Relaxed structures from a DFT study of amorphous Ti48Si12O40; melt-quenched

They can include metastable forms, forms that only their symmetry keeps from distorting, and reference structures, such as a clean host or a free molecule. Many lattices were held, and may come from another functional. Learned potentials proposed many of the starting structures, and made any amorphous part.

A cell of the glass (56 O, 17 Si and 67 Ti atoms), relaxed in PBEsol with its volume free:
140
Lattice="12.0131 0 0 0 12.0131 0 0 0 12.0131" pbc="T T T"
Ti 1.533 2.502 0.243
O 2.357 0.657 0.253
O 5.955 1.438 0.255
Ti 9.443 8.757 0.436
Si 8.661 3.965 0.516
Ti 2.977 8.273 0.583
Ti 1.395 5.515 0.752
O 1.254 7.471 0.788
O 11.377 8.953 0.83
O 3.542 2.784 0.865
Ti 5.625 3.309 0.992
O 7.525 8.074 1.101
O 2.182 9.975 1.162
O 11.416 5.842 1.3
O 3.354 6.227 1.288
O 4.661 8.542 1.485
O 8.192 0.974 1.551
O 11.374 11.584 1.657
O 0.947 1.993 2.025
Ti 7.411 9.803 2.022
O 5.832 10.802 2.011
Ti 6.244 0.616 2.076
Ti 3.315 4.362 2.162
Si 7.18 4.956 2.179
Ti 2.891 1.492 2.276
Ti 11.704 7.495 2.272
Ti 3.956 10.484 2.31
Ti 9.418 11.601 2.298
Ti 9.976 5.15 2.387
Ti 5.027 6.412 2.412
Ti 0.421 10.009 2.479
Ti 8.276 2.572 2.656
O 1.462 5.427 2.863
Ti 7.898 7.258 2.959
Si 9.859 9.046 3.126
Ti 12.01 0.726 3.181
Ti 1.055 3.535 3.297
Si 10.59 2.901 3.482
O 1.023 8.142 3.462
O 6.94 8.931 3.678
Si 2.101 11.511 3.721
O 3.933 7.288 3.862
Si 4.581 0.874 4.017
Ti 5.947 3.35 3.99
O 4.369 9.655 4.125
Si 3.439 3.092 4.32
Si 8.462 4.921 4.298
Si 9.566 1.037 4.395
Ti 2.555 8.68 4.43
Ti 0.823 6.267 4.642
Si 10.617 10.89 4.636
Si 6.339 5.853 4.74
Ti 10.113 6.968 4.737
Ti 5.572 8.235 4.79
Ti 7.033 0.912 4.873
Ti 3.829 5.646 4.957
Si 11.026 4.541 5.061
Ti 8.272 9.557 5.061
Ti 3.809 10.935 5.504
Ti 2.248 1.319 5.561
Ti 11.594 1.866 5.737
O 7.683 11.324 5.685
O 6.616 2.659 5.835
Si 1.303 3.822 5.788
O 2.372 6.98 5.842
O 11.677 7.61 5.836
Ti 8.827 3.008 5.864
Ti 0.78 11.027 5.854
O 8.829 7.839 6.059
O 2.386 9.755 6.158
O 6.412 9.231 6.304
Ti 4.841 1.581 6.437
Ti 10.57 9.086 6.497
Ti 8.37 5.889 6.7
Ti 1.227 8.33 6.833
Ti 9.174 12.011 6.807
O 0.838 0.753 6.917
O 4.156 5.401 6.874
Ti 5.863 4.573 7.016
Ti 6.388 11.096 7.141
O 4.513 11.558 7.239
Ti 2.259 5.465 7.295
O 3.096 1.582 7.392
O 7.885 4.062 7.492
O 0.158 10.03 7.517
Ti 11.48 4.567 7.638
Ti 7.774 8.633 7.667
Ti 7.308 2.096 7.797
Si 10.377 2.15 7.854
O 5.41 2.751 7.95
O 9.893 5.757 7.971
Ti 1.461 2.485 8.079
O 9.688 8.694 8.183
O 7.503 0.174 8.415
O 0.773 5.939 8.404
Ti 11.85 0.018 8.473
O 2.342 8.376 8.491
O 9.997 11.317 8.468
O 2.763 4.157 8.701
Ti 3.64 0.004 8.971
O 5.679 5 8.961
Ti 9.18 3.954 9.112
Ti 6.749 6.647 9.15
Ti 1.035 9.603 9.303
O 1.79 11.564 9.272
Ti 4.369 3.466 9.364
Ti 9.602 7.115 9.398
Ti 9.079 0.782 9.581
O 11.52 8.336 9.689
O 7.69 2.513 9.826
O 11.07 4.4 9.773
Ti 3.638 8.819 9.776
Ti 10.107 9.879 9.769
Ti 6.801 10.85 9.791
O 3.99 1.654 9.91
Ti 1.125 4.655 9.925
O 8.274 5.652 9.926
O 1.388 2.683 10.089
Ti 11.422 2.405 10.176
Si 7.853 8.729 10.285
O 11.818 10.794 10.474
Ti 6.93 4.314 10.646
O 5.049 3.851 11.142
O 2.508 5.309 11.103
O 6.192 6.273 11.113
O 3.979 7.512 11.079
Si 4.682 10.665 11.054
Ti 2.237 10.826 11.343
Ti 11.886 7.738 11.43
O 9.955 6.933 11.464
Ti 10.754 5.122 11.609
Si 8.619 11.094 11.583
Ti 4.154 0.971 11.703
Ti 4.373 5.666 11.71
O 11.869 1.497 11.771
Ti 7.82 1.763 11.809
Ti 5.817 8.148 11.847
Ti 11.011 11.896 11.752
O 0.38 4.055 11.867
Ti 8.032 6.45 11.988

A cell of the glass (56 O, 17 Si and 67 Ti atoms), relaxed in PBEsol with its volume free:
140
Lattice="12.0725 0 0 0 12.0725 0 0 0 12.0725" pbc="T T T"
Ti 5.981 6.192 0.006
Ti 7.682 1.652 0.069
Si 10.943 10.025 0.13
Ti 10.614 0.989 0.31
O 7.933 6.452 0.533
Ti 11.391 7.316 0.493
Si 1.185 5.475 0.61
Ti 5.294 3.4 0.781
Ti 8.521 8.455 0.929
Ti 5.938 11.642 0.92
O 8.885 0.308 1.106
Si 3.982 7.877 1.112
O 7.064 9.954 1.133
Ti 11.273 4.308 1.292
O 4.894 1.306 1.354
O 10.276 5.923 1.401
Ti 1.073 9.256 1.513
O 6.01 4.985 1.604
O 10.389 2.533 1.695
O 7.32 2.724 1.667
O 1.786 2.205 1.779
Ti 1.029 0.285 2.314
Si 10.758 8.918 2.325
Ti 10.095 11.297 2.313
O 3.914 3.836 2.381
Ti 3.544 1.85 2.536
Ti 1.98 4.225 2.481
Ti 7.24 6.043 2.514
Ti 4.412 5.829 2.601
Ti 6.164 8.566 2.61
O 6.283 11.857 2.833
Ti 8.876 3.056 2.891
O 8.075 7.776 2.86
Ti 6.314 1.678 3
Ti 9.81 6.723 3.149
O 8.701 4.914 3.213
Ti 11.547 2.169 3.29
O 0.236 3.962 3.288
O 1.309 8.642 3.342
O 11.499 0.039 3.407
O 2.724 0.305 3.374
O 2.483 5.85 3.466
O 4.829 7.695 3.738
Ti 8.868 9.325 3.877
O 8.797 11.299 3.913
Ti 2.832 7.717 3.976
O 4.683 2.114 4.11
O 6.239 5.646 4.121
O 11.408 6.374 4.216
O 6.941 9.466 4.343
Ti 11.915 8.203 4.633
Ti 6.81 11.522 4.684
Ti 0.955 5.35 4.826
Ti 3.999 0.41 4.912
Si 7.945 2.074 4.943
O 4.896 10.836 4.938
Ti 10.169 0.237 4.951
Ti 7.848 4.829 5.132
O 11.632 1.756 5.169
O 2.857 9.089 5.359
Ti 5.483 6.859 5.453
O 3.527 6.72 5.635
Ti 5.615 2.681 5.769
Ti 10.16 2.921 5.872
O 2.11 4.182 5.896
O 11.563 4.451 5.906
Ti 10.309 5.943 5.949
O 5.664 0.714 6.098
Si 9.604 8.437 6.087
O 0.514 8.938 6.343
Ti 7.143 9.161 6.267
Ti 3.872 10.132 6.435
O 11.134 11.324 6.364
O 5.296 8.647 6.524
O 7.827 10.908 6.529
Ti 2.175 7.807 6.711
Si 2.434 0.175 6.787
O 9.231 4.452 6.797
Ti 11.991 0.997 6.943
Ti 3.464 5.226 6.881
Ti 7.44 0.648 7.026
Si 7.889 6.88 6.965
Ti 2.543 2.685 7.114
Si 6.085 5.031 7.063
O 0.613 2.748 7.466
Ti 0.602 10.529 7.521
Ti 9.612 10.696 7.59
Ti 7.889 3.294 7.684
Ti 0.44 4.79 7.656
Ti 11.502 7.967 7.704
Ti 4.702 0.911 7.857
Si 9.647 1.346 7.955
O 3.517 6.826 8.039
Si 4.897 3.363 8.164
Ti 4.739 8.338 8.391
Ti 9.734 5.579 8.648
O 6.326 12.027 8.579
O 0.483 0.279 8.746
Si 2.677 9.661 8.811
O 11.237 9.835 8.813
O 11.12 4.039 8.975
Si 2.372 4.365 9.315
Ti 4.772 5.687 9.285
Ti 0.468 2.385 9.378
Ti 2.043 6.994 9.392
O 6.151 9.295 9.438
O 8.484 4.152 9.462
Ti 7.974 0.366 9.619
Ti 7.105 7.564 9.627
Ti 5.001 10.887 9.595
Ti 2.22 12.038 9.618
O 9.104 10.817 9.661
O 4.134 0.585 9.77
O 8.916 6.883 9.945
Ti 10.92 11.845 9.869
Si 11.595 6.986 9.992
Ti 9.772 8.828 10.144
Ti 6.7 3.805 10.2
O 6.546 5.781 10.222
Ti 3.895 2.411 10.298
Ti 9.559 2.698 10.254
Ti 0.498 9.321 10.339
O 1.942 1.665 10.619
Ti 12.039 4.717 10.614
O 11.256 1.673 10.712
Si 4.205 7.545 10.839
O 7.952 8.915 11.117
O 5.882 2.428 11.251
O 6.973 12.04 11.338
Ti 3.095 9.774 11.389
Ti 9.462 5.888 11.545
O 10.346 4.106 11.58
Ti 3.328 5.237 11.587
Ti 6.011 9.142 11.609
O 4.777 10.769 11.604
Si 1.818 7.587 11.822
Ti 8.636 10.899 11.754
Ti 1.578 2.952 12.018
O 3.523 3.29 12.011
Si 0.958 11.351 11.971

A cell of the glass (56 O, 17 Si and 67 Ti atoms), relaxed in PBEsol with its volume free:
140
Lattice="11.9673 0 0 0 11.9673 0 0 0 11.9673" pbc="T T T"
O 8.297 0.634 0.036
Ti 9.86 11.014 0.204
Ti 3.549 11.623 0.151
Ti 9.783 2.076 0.303
Ti 0.022 4.3 0.324
Ti 2.187 7.004 0.554
Ti 10.886 7.097 0.62
O 1.789 0.738 0.665
Ti 8.088 6.275 0.719
O 8.229 9.823 0.696
O 10.739 9.069 0.864
O 3.718 5.923 1.143
Ti 0.689 9.562 1.148
O 11.667 2.408 1.246
Ti 1.999 2.683 1.179
Ti 5.371 4.676 1.15
Ti 6.743 8.57 1.245
Si 3.414 9.25 1.184
O 3.771 3.383 1.282
O 6.195 2.66 1.442
Ti 11.731 0.441 1.529
Si 9.963 4.77 1.618
O 6.319 6.628 1.692
O 4.168 0.523 1.773
O 6.571 11.824 1.76
O 0.751 7.593 1.87
O 1.194 4.351 2.024
Ti 8.362 0.246 2.14
O 9.066 1.981 2.227
Ti 7.781 3.524 2.218
O 9.999 11.176 2.198
Ti 5.143 10.75 2.337
Ti 9.374 9.13 2.35
O 0.705 10.986 2.437
Ti 4.617 7.256 2.55
Ti 2.44 0.102 2.667
Ti 4.6 2.185 2.722
Ti 3.012 4.85 2.762
Ti 0.143 5.857 2.872
Si 9.663 6.731 2.856
Ti 0.076 2.956 3.253
Ti 2.136 7.925 3.322
Ti 7.275 6.537 3.489
O 11.243 1.011 3.575
Si 7.027 9.088 3.644
O 10.928 9.431 3.629
Si 5.411 4.635 3.651
Si 2.424 2.305 4.027
O 8.451 3.512 4.081
O 1.87 6.108 4.099
Ti 9.651 1.984 4.223
Ti 0.778 9.914 4.197
Ti 10.244 11.216 4.235
O 3.899 7.989 4.338
Ti 9.941 4.789 4.431
O 11.906 4.589 4.489
O 2.068 11.327 4.493
Si 7.884 0.237 4.65
Si 5.799 10.823 4.741
Ti 10.41 8.108 4.93
Ti 0.651 0.72 5.045
Si 5.828 1.449 5.125
Ti 3.684 0.261 5.198
Ti 3.609 6.12 5.231
Ti 4.288 3.433 5.586
Si 6.132 5.643 5.567
Ti 0.537 6.32 5.645
Ti 5.648 8.07 5.572
Ti 7.41 3.46 5.693
Ti 3.164 9.13 5.874
Ti 0.923 3.484 6.013
O 2.647 4.577 6.049
Ti 8.098 9.928 5.965
O 9.106 4.428 6.292
O 9.015 8.117 6.264
Ti 8.393 6.239 6.494
Si 0.645 8.758 6.533
Si 10.917 1.892 6.682
O 3.477 10.942 6.696
O 1.112 11.802 6.768
Ti 8.664 0.825 7.017
O 0.033 5.031 6.986
O 6.636 9.011 6.993
Ti 11.193 11.098 7.031
Ti 5.467 10.697 7.171
O 7.571 2.445 7.408
O 7.641 11.141 7.447
Si 4.031 7.139 7.462
O 4.575 3.53 7.55
Ti 5.703 2.019 7.741
Ti 10.472 4.258 7.718
Ti 10.37 7.887 7.788
Ti 1.091 1.364 7.919
O 1.841 3.104 7.939
Ti 5.764 5.325 7.924
Ti 3.032 4.811 7.986
O 9.657 6.07 8.071
O 10.032 9.835 8.056
Ti 2.012 10.608 8.07
O 5.335 0.297 8.381
Ti 1.617 7.419 8.633
Ti 6.491 7.964 8.586
Si 4.044 9.056 8.802
O 7.377 4.564 8.886
O 8.424 8.017 9.025
O 0.107 11.436 8.985
O 1.539 5.384 9.089
Ti 8.718 10.913 9.081
O 8.723 0.859 9.211
Ti 10.768 1.336 9.318
O 11.677 7.738 9.265
Ti 8.189 2.772 9.362
O 4.361 4.876 9.537
Ti 11.545 9.595 9.486
Ti 0.933 3.661 9.689
Ti 8.481 6.039 9.69
O 0.816 1.644 9.825
O 6.166 2.498 9.756
Ti 4.552 11.316 9.799
Ti 4.038 6.742 10.005
O 7.126 10.259 10.149
O 2.651 11.424 10.179
Si 10.376 3.776 10.27
Ti 6.065 4.46 10.38
O 9.815 10.01 10.495
O 2.252 7.364 10.581
Ti 2.445 9.337 10.776
Ti 8.204 8.62 10.934
Si 6.291 6.944 11.008
Ti 0.855 11.874 10.956
Ti 5.24 9.169 11.146
O 0.575 9.838 11.154
O 5.337 0.504 11.297
O 9.421 7.024 11.279
O 10.95 0.565 11.355
O 1.628 3.511 11.414
Ti 6.697 1.987 11.626
Si 8.258 4.03 11.686
O 0.461 6.09 11.912
Ti 6.706 11.139 11.888
